YAuSn in #186
functional: r²SCAN
DOS at EF with SOC: 0.12 per eV per atom

V3WFe2 in Cmmm
functional: r²SCAN
zz component of the W electric-field-gradient tensor in its principal axis system: 5.74 ×10²¹ V/m²
η of the EFG at W: 0.18

Sr2Mg4InSn3 in P-4m2
functional: r²SCAN
g(EF): 0.22 per eV per atom

Cs₂SrCdSb₂ in #26
functional: r2SCAN+rVV10
elastic tensor component C44: 11.0 GPa
elastic tensor component C55: 21.4 GPa
elastic tensor component C66: 18.5 GPa